1. YSc3S6 (space group P21/m): DFT-r2SCAN r2SCAN gap without SOC 1.03 eV
2. rhombohedral MgRh$_{4}$Sc$_{2}$Zr (space group R-3m, No. 166): DFT-r2SCAN unscreened free-carrier plasma energy ħω_p 3.92 eV, smallest principal Drude plasma energy ħω_p 3.76 eV, position of the lowest plasmon resonance 11.98 eV, localised surface plasmon Q factor (−ε$_{1}$/ε$_{2}$) for 633 nm light 0.35, fraction of incident sunlight absorbed by an opaque specimen 43 %, VLT (10 nm film) 41 %
3. monoclinic C$_{2}$H$_{7}$N (space group P2$_{1}$/c, No. 14): r²SCAN+rVV10 Bader partial charge averaged over C sites 0.17 e, Bader partial charge averaged over H sites 0.11 e, Bader partial charge averaged over N sites -1.14 e
4. cubic GePtZr (space group F-43m, No. 216): DFT-HSE06 theoretical minimum vertical gap between the valence and conduction bands 2.46 eV, theoretical band gap in the presence of spin-orbit coupling 1.43 eV, theoretical minimum direct band gap with spin-orbit coupling 2.42 eV
5. trigonal Cd$_{2}$F$_{9}$MnTl$_{3}$ (space group P-3m1, No. 164): r²SCAN+U 3d-projected electron count per Mn site in the occupied bands 5.1, barycentre of the filled part of the Mn 3d band referenced to the valence band edge E$_{v}$ -1.79 eV, 2p-projected electron count per F site in the occupied bands 5.7, barycentre of the filled part of the F 2p band referenced to the valence band edge E$_{v}$ -4.11 eV
6. Sr2Pt3ZnSi4 (space group P-4m2): DFT-r2SCAN mean Bader basin volume V$_{Bader}$ of Sr 16.9 Å3, mean Bader basin volume V$_{Bader}$ of Pt 25.3 Å3, mean Bader basin volume V$_{Bader}$ of Zn 14.9 Å3, mean Bader basin volume V$_{Bader}$ of Si 14.8 Å3
7. monoclinic C$_{2}$NTi$_{8}$ (space group C2/m, No. 12): DFT-r2SCAN perceptual lightness L* 76, CIE a* -1, b* 4, chroma in the CIE L*a*b* colour space 4
8. HfZrZn2 (space group Fm-3m): DFT-r2SCAN Bader partial charge averaged over Hf sites 1.04 e, Bader partial charge averaged over Zr sites 1.11 e, Bader partial charge averaged over Zn sites -1.08 e
9. tetragonal CCuNiY$_{2}$ (space group P4/mmm, No. 123): DFT-r2SCAN resistivity–mean free path product along the worst axis 16.6 ×10⁻¹⁶ Ω m²
10. Ta3Se2 (space group Aem2): r²SCAN+rVV10 mean Bader basin volume V$_{Bader}$ of Ta 17.0 Å3, mean Bader basin volume V$_{Bader}$ of Se 24.0 Å3
11. Ba3Zn2Sb4 (space group C2/m): r²SCAN+rVV10 N(E$_{F}$) with SOC 0.09 per eV per atom
12. Na2SnSe3 (space group P21/c): r²SCAN+rVV10 energy separation ΔE to the next valence band 0.01 eV
13. Ba8PdPt4 (space group Cm): DFT-r2SCAN ΔH$_{f}$ -0.7 eV/atom
14. hexagonal LaMg$_{4}$Zn (space group P-62m, No. 189): DFT-r2SCAN interband ε$_{2}$ at 0.5 eV 91, interband ε$_{2}$ at 0.75 eV 70, interband ε$_{2}$ at 1 eV 52, interband ε$_{2}$ at 1.25 eV 39, interband ε$_{2}$ at 1.5 eV 31, interband ε$_{2}$ at 2 eV 20
15. tetragonal CaLa$_{2}$NSn (space group P4/mmm, No. 123): r²SCAN+rVV10 La quadrupolar coupling magnitude 135 MHz, highest La NQR frequency 28.9 MHz, principal EFG component V$_{zz}$ at the Sn site -3.63 ×10²¹ V/m², asymmetry parameter η of the Sn EFG tensor 0.00, principal EFG component V$_{zz}$ at the N site 2.47 ×10²¹ V/m², asymmetry parameter η of the N EFG tensor 0.00
16. monoclinic LiSe$_{4}$TiV (space group Cm, No. 8): DFT-r2SCAN bare plasma frequency ω$_{pl}$ 0.68 eV, rms Fermi velocity ⟨v_F²⟩^(1/2) 2.32 ×10⁵ m/s, resistivity–mean free path product (ρλ) 275 ×10⁻¹⁶ Ω m², lowest free-carrier plasma energy 0.16 eV, plasma frequency along the direction where it is highest 0.87 eV, best-axis ρλ 177 ×10⁻¹⁶ Ω m²
17. Ba5In2Sn (space group I4/mcm): DFT-r2SCAN total spin mag. moment incl. SO coupling 1.52 μB per formula unit
18. BaMn3O6 (space group C2/m): r²SCAN+U elastic tensor component C$_{44}$ 91.8 GPa, elastic tensor component C$_{55}$ 38.7 GPa, elastic tensor component C$_{66}$ 73.3 GPa, elastic tensor component C$_{15}$ 10.7 GPa, elastic tensor component C$_{25}$ 1.9 GPa, elastic tensor component C$_{35}$ -22.0 GPa
19. Ag2Se (space group Cmcm): DFT-r2SCAN interband ε$_{2}$ at 3 eV 12, interband ε$_{2}$ at 5 eV 9.0
20. tetragonal AgBiLaO (space group P4/nmm, No. 129): DFT-r2SCAN minimum La–O interatomic distance 2.39 Å, shortest Ag–Ag distance 2.92 Å, minimum Ag–Bi interatomic distance 2.94 Å
21. C11H7AuIN (space group P-1): r²SCAN+rVV10 2p-projected electron count per C site in the occupied bands 2.8, barycentre of the filled part of the C 2p band referenced to the valence band edge E$_{v}$ -4.84 eV, 5p-projected electron count per I site in the occupied bands 5.5, barycentre of the filled part of the I 5p band referenced to the valence band edge E$_{v}$ -1.24 eV
22. tetragonal BaCu$_{2}$F$_{2}$Se$_{2}$Sr (space group P4mm, No. 99): r²SCAN shifted to the HSE06 gap RI (long-wavelength limit) 2.32, optical dielectric constant 5.36, refractive index n (λ = 589 nm) 2.47, long-wavelength refractive-index anisotropy 0.143, birefringence at 589 nm 0.218, direct absorption onset at α = 1 μm⁻¹ 2.58 eV
23. orthorhombic GaIr$_{2}$NiZn$_{2}$Zr$_{3}$ (space group Amm2, No. 38): DFT-r2SCAN resistivity–mean free path product along the worst axis 25.5 ×10⁻¹⁶ Ω m²
24. cubic HgMgSc$_{2}$ (space group Fm-3m, No. 225): DFT-r2SCAN Re ε$_{r}$ at 633 nm wavelength 0.99, ε$_{2}$ at 633 nm 14